First-principles data

## o-hafnium dioxide (Pca21, No. 29), F_{O}–F_{O} complex, charge -1, spin 1/2, on the O site with 3 Hf at a mean 2.10 Å and the O site with 4 Hf at a mean 2.18 Å, about C1 symmetry, nucleus: Hf with 6 O at 2.13 to 2.23 Å and 1 F at 2.30 Å, 3.31 Å from the atom with the most spin
DD-PBE0 on HSE06 geometries results
remark: hardly checked against measurements for such a metal; this charge is never the stable one; the electron may be partly the host's own; the orbital term is left out, and may be large; the isotropic part lacks core polarization
isotropic ¹⁷⁷Hf hyperfine coupling a: -27.1 MHz
axial ¹⁷⁷Hf hyperfine coupling b (A∥ = a + 2b): 2.46 MHz

## zinc(II) oxide (P63mc, No. 186), Cd replacing Zn at a mixed edge–screw threading dislocation with an a+c Burgers vector, Burgers vector 1/3⟨11-23⟩, line along [0001], glide plane (1-100), lowest core structure found, one defect per 10.4 Å of line
HSE06 on r²SCAN geometries results
remark: not checked against measurements
most stable charge state (at the core, Fermi level at mid-gap): 0.00 e
most stable charge state (in the bulk, Fermi level at mid-gap): 0.00 e

## Ge(111) with one F on each top Ge atom, etch step Br2(g) → Br (on a further Ge) + Br (on the site's own Ge), with the surface's Ge-Ge and Ge-Ge (the named bond) parted (the first reaction of Br2 near the Ge-Ge back bond of (*Ge)2GeF2; once the site has reacted with 1 F2), 1.25 nm² cell
transition-state theory on RPBE//r²SCAN+rVV10 results
remark: r2SCAN+rVV10 missed its lab check on barriers; an adsorbed atom starts beneath the surface; another bond may react more easily
log10 of the rate of crossing the barrier in s⁻¹ (from the gas at 1 Torr, per free site, 25 °C): -22.0
log10 of the rate of crossing the barrier in s⁻¹ (from the gas at 1 Torr, per free site, 250 °C): -11.6
log10 of the rate of crossing the barrier in s⁻¹ (from the gas at 1 Torr, per free site, 600 °C): -6.0

## polar o-ZrO2 with 6.25% of the cations replaced by Sn, (001) film at +2% biaxial strain, one quasi-random Zr30Sn2O64 cell, uniform polarization reversal with oxygen crossing the cation planes, through Pbcm
r²SCAN+rVV10 results
mean travel of the anions relative to the cations: 0.776 Å
effective charge of an anion over its travel: -2.08 e

## In-Zn-O in the amorphous phase (In:Zn at. ratio 1:2), O atom (bonded to 1 In and 3 Zn; 2.81 Å from the defect) at an O vacancy holding one H (charge +1; as H on metal; the missing O was bonded to 4 Zn; nearest metals Zn at 1.8 Å, Zn at 1.8 Å, Zn at 2.0 Å, Zn at 2.4 Å and Zn at 3.1 Å)
LAK on r²SCAN geometries results
remark: such values missed their lab check; a learned potential made the glass
quadrupole coupling C_Q of ¹⁷O: 2.75 MHz

## monoclinic ZrO2 (P21/c), V migration by the interstitial mechanism, path: the lowest for long-range travel along one line, charge +2
r²SCAN results
remark: a rival form or path lies close; the supercell may bias an open shell's anisotropy; a doubtful electronic state; it may have changed its form; not checked against measurements
migration barrier at -2% biaxial strain in the (001) plane: 2.344 eV
migration barrier at +2% biaxial strain in the (001) plane: 2.092 eV

## TiSi2 (Cmcm), Rh on Si's site, the lowest of the inequivalent sites
PBEsol on r²SCAN geometries results
remark: not checked against measurements
solution energy (against bulk Rh and bulk Si): -0.61 eV

## Si-O bond-breaking step in wet etching of low-k SiCOH (modeled by the Si(CH3)2(OH)-OSi(OH)3 cluster) by aqueous HF2⁻, 3 further explicit waters, etchant at 1 mol/L, an alternative to the lowest path found, direct path with no adduct
ωB97M-V/C-PCM//B3LYP-D4 results
remark: this method missed its lab check
Gibbs energy barrier at 25 °C (largest rise from the reactants or any minimum reached first): 85.7 kJ/mol

## elementary step CH3OH* → CH3O* + H* on O-covered Ru(0001) with 5.9 preadsorbed O atoms per nm², 1.02 nm² cell
optB88-vdW//rev-vdW-DF2 results
remark: the same calculation in rev-vdW-DF2 missed its lab check on clean surfaces' barriers
activation barrier from the adsorbed reactant: 1.08 eV
reverse activation barrier from the separately adsorbed products: 0.84 eV
energy of the transition state less that on the clean surface, both relative to the gas: 0.00 eV

## amorphous In-Ga oxide (In:Ga = 1:5), O atom (bonded to 2 Ga at 1.81 to 1.83 Å) (the lower in coupling of 2 such), defect-free, quenched sample 6
LAK on r²SCAN geometries results
remark: such values missed their lab check; a learned potential made the glass; the sign means little, as η is near 1
quadrupole coupling C_Q of ¹⁷O: -4.43 MHz

## Sb_3/ML-MoTe2 (ML = monolayer), lowest form found, unreacted with the surface
GGA-PBEsol results
remark: the same calculation in r2SCAN+rVV10 missed its lab check; a cluster changed between flat and heaped in this method
binding energy per atom against isolated adatoms (positive if bound): 1.64 eV
energy to detach one atom as an isolated adatom: 2.35 eV
binding energy per atom against free atoms (positive if bound): 2.25 eV

## c-boron nitride, Si_{B}–O_{N} complex, charge +1, spin 1/2, about Cs symmetry, nucleus: O with 2 B at 1.51 Å and 1 Si at 1.66 Å, part of the defect, 2.09 Å from the atom with the most spin
HSE06 results
remark: this charge is never the stable one
principal ¹⁷O hyperfine value (smallest in size): -245 MHz
principal ¹⁷O hyperfine value (middle in size): -246 MHz
principal ¹⁷O hyperfine value (largest in size): -296 MHz
core-polarization part of the isotropic ¹⁷O hyperfine coupling: 9.05 MHz

## alpha-Al2O3(1-102) bearing 4.1 terminal OH/nm² and 4.1 bridging OH/nm², etch step HCl(g) → Cl (on 1 Al) + H (on 1 OH) (HCl splitting its H-Cl bond, starting over Al and O), 1.22 nm² cell
HSE06-D3(BJ)//r²SCAN+rVV10 results
remark: not checked against measurements
reaction energy (from the separated reactants to the product): -1.71 eV
energy of the same dissociation (from the separated reactants to its lowest product found, which may be bonded otherwise than in the equation): -1.84 eV

## a single Os adatom on Rh(111)
GGA-PBEsol results
remark: functionals disagree on its spin
distance to the nearest Rh atom (at the easiest hop's saddle): 2.30 Å
height above the clean surface's outermost atom (at the easiest hop's saddle): 1.75 Å
Bader charge (at the easiest hop's saddle): 0.09 e
magnitude of its Hirshfeld spin moment (at the easiest hop's saddle): 1.30 μB

## wurtzite GaN (P63mc), Li on Ga's site next to interstitial Li, in its lowest form at each charge
HSE06 results
remark: not checked against measurements
transition level above valence band (+1/0): 0.26 eV
pressure coefficient of the transition level's height above the valence band (+1/0): -10 meV/GPa
pressure coefficient of the transition level's depth below the conduction band (+1/0): 48 meV/GPa

## copper (Fm-3m, No. 225), Ir_Cu + H_i defect complex, 108-site supercell, 4.00 Å apart, sharing 1 host neighbour, H beside 6 Cu
r²SCAN results
shortest H-Cu distance: 1.80 Å

## amorphous Ga2O3, Ga atom (bonded to 4 O; 3.90 Å from the defect) at an O vacancy (charge +2; the missing O was bonded to 3 Ga; nearest metals Ga at 1.6 Å, Ga at 2.0 Å, Ga at 2.1 Å, Ga at 3.6 Å and Ga at 3.6 Å)
LAK on r²SCAN geometries results
remark: such values missed their lab check; a learned potential made the glass; includes a lasting rearrangement of the glass; the sign means little, as η is near 1
quadrupole coupling C_Q of ⁷¹Ga: 9.6 MHz

## rhombohedral bismuth(III) telluride, Hf_{Bi}
r²SCAN+rVV10 with HSE06 band edges + a hydrogenic model with r²SCAN's band mass results
remark: spin-orbit coupling matters here, and is left out; less sure for a partly filled d or f shell; this method missed its lab check
transition level above valence band (+1/0): 0.84 eV
transition level below conduction band (+1/0): 0.00 eV

## single Ir adatom at a B-type step on Ir(111) with Co in every other edge site
transition-state theory on PBEsol results
remark: the same calculation in r2SCAN+rVV10 missed its lab check on barriers; the adatom is metastable, as it's lower once it enters or rearranges the surface; the added element's arrangement is assumed
rate per path of hopping along the step's foot (25 °C): 0.043 s⁻¹
rate per path of hopping along the step's foot (100 °C): 22 s⁻¹
rate per path of hopping along the step's foot (250 °C): 27000 s⁻¹
rate per path of hopping along the step's foot (400 °C): 1.4e+06 s⁻¹

## amorphous SiO2 containing one OH for every six silicon atoms (simulated as Si36O75H6), reaction Si-OH + CH3OH → Si-OCH3 + H2O of one molecule with one Si-OH bond, at one 1.61 Å bond picked as typical, with the attacked Si bonded to 4 O, and the leaving O to 1 H and 1 Si at an angle of 122° to the bond, in the product
r²SCAN+rVV10 results
remark: the glass is a bond-switching model
distance from the attacked Si to the molecule's O: 1.60 Å

## intermediate in the aqueous oxidation of the Si-Ge bond of SiH2-Ge on an edge of a ten-atom cage cut from silicon and capped with H, as on a (100) face, with Si elsewhere (a cluster model of SiGe) by HO2⁻, 3 further explicit waters, etchant at 1 mol/L, multistep oxidation; at this point: adduct
B3LYP-D4/C-PCM results
Si-Ge distance (bond to the leaving group): 2.877 Å
Si-O distance (new bond): 1.783 Å
angle between the new bond and the bond to the leaving group: 178 degrees

## substoichiometric polar Pca2_1 HfO2 with uncompensated oxygen vacancies occupying 3.12% of the O sublattice, clamped to the polar phase's (111) plane at 0% biaxial strain, in its own lowest orientation, Hf32O62 cell
HSE06 on r²SCAN+rVV10 geometries results
remark: not checked against measurements
calculated band gap (counting any defect levels): 2.2 eV

## polar Pca2₁ phase of ZrO2 with 3.12 cat.% Zn and 3.12 cat.% W, stress-free, one quasi-random Zr30ZnWO64 cell, uniform polarization reversal through the tetragonal structure
r²SCAN results
remark: the same calculation in r2SCAN+rVV10 missed its lab check; real films switch at far lower fields
intrinsic coercive field from the path's steepest slope (forward): 6.0 MV/cm
intrinsic coercive field from the path's steepest slope (backward): 8.8 MV/cm

## GeH2(SiH3)-H + H2O2 + F⁻ in water, oxidation at the Ge-H bond (cluster model of SiGe), 3 further explicit waters, etchant at 1 mol/L, its parts already together, one-step oxidation
LC-ωPBE-D3(BJ)/SMD//B3LYP-D4 results
remark: this method missed its lab check; the change with temperature is unreliable; B3LYP-D4 and ωB97M-V disagree, so the saddle may be misplaced; ωB97M-V's barriers for Ge and SiGe are far above those from measured etch rates
log10 of the Eyring rate per bond in s⁻¹ (80 °C, 1 mol/L of preassociated etchant): -16.3

## O at the Σ17 (530)/[001] STGB of body-centered cubic W, one solute atom per 0.88 nm²
GGA-PBEsol results
remark: the same calculation in r2SCAN missed its lab check
segregation energy from an interstitial site in bulk W (negative if bound) (most stable site): -2.82 eV

## initially bare hexagonal La2O3(0001) after adsorption of 1.7 HBr per nm², 1.20 nm² cell
r²SCAN+rVV10 results
remark: from a provisional projection
mean Br-La ICOHP (added Br bonded to 3 La): -1.94 eV
mean Br-La bond order ICOBI (added Br bonded to 3 La): 0.34

## Al(N(CH3)2)(CH3)2 adsorbed on Al-terminated D023-ZrAl3(110)
detailed balance with unit sticking on optB88-vdW//rev-vdW-DF2 results
remark: the same calculation in rev-vdW-DF2 missed its lab check on binding energies; some starts fell apart, so it may be short-lived
log10 of the desorption rate constant in s⁻¹ (200 °C): -0.7
log10 of the desorption rate constant in s⁻¹ (300 °C): 2.8
log10 of the desorption rate constant in s⁻¹ (400 °C): 5.3

## amorphous mixed oxide of indium, gallium and zinc in the atomic proportions 3:2:1, O atom (bonded to 2 In and 1 Ga; 3.06 Å from the defect) at an O vacancy (charge 0; the missing O was bonded to 4 In; nearest metals In at 1.7 Å, In at 2.1 Å, In at 2.1 Å, In at 2.3 Å and Ga at 3.3 Å)
HSE06 on r²SCAN geometries results
remark: such values missed their lab check; a learned potential made the glass
quadrupole coupling C_Q of ¹⁷O: 5.14 MHz

## LaAlO3 glass, reaction La-O + H2 → La-H + H-O of one molecule with one La-O bond, at one 2.68 Å bond picked as typical, with the attacked La bonded to 6 O, and the leaving O to 1 Al and 3 La at angles of 92°, 100° and 141° to the bond
transition-state theory on r²SCAN+rVV10 results
remark: not checked against measurements; a learned potential made the glass; other bonds change too; may be several orders of magnitude too high; the search is unsure in glasses with a metal; the attacked bond doesn't fully break; no tunnelling or back reaction
log10 of the rate constant in s⁻¹ (once the molecule is beside the bond, 25 °C): -6.0
log10 of the rate per bond in s⁻¹ (in equilibrium with the gas at 1 bar, 25 °C): -29.1

## hydroxyl-free, siloxane-reconstructed α-quartz SiO2(0001) surface, Cl atom (bonded to Si of the surface) of the adsorbed product of the step HfCl4 → HfCl3* + Cl*, coverage 0.70 per nm²
HSE06 ΔSCF on r²SCAN+rVV10 geometries results
remark: its lab check passed, but had no case like this; the product may have lower forms
core-level Cl 2p3/2 binding energy (from the vacuum level of the adsorbate-free surface, calibrated to one measured line): 205.65 eV

## CH3CHCCHCCHCH(ads) → CH3CCCHCCHCH(ads) + H(ads) on CoSi2(110) with mixed Co/Si termination
harmonic transition-state theory on rev-vdW-DF2 results
remark: this method missed its lab check on barriers
log10 of the forward rate constant in s⁻¹ (200 °C): 1.2
log10 of the forward rate constant in s⁻¹ (300 °C): 3.3
log10 of the forward rate constant in s⁻¹ (400 °C): 4.7
log10 of the backward rate constant in s⁻¹ (300 °C, per site at unit coverages): 8.7

## Au(111) slab, initially bare, with O surface coverage of 3.4 atoms per square nanometre, reaction 1/2 O2(g) → O(surface), 0.87 nm² cell
RPBE//r²SCAN+rVV10 results
remark: r2SCAN+rVV10 missed its lab check; a rebuilt layer, which a real surface needn't reach
mean reaction energy (from zero up to this coverage): 0.26 eV
mean reaction energy (from 1.1 per nm² up to this coverage): 0.19 eV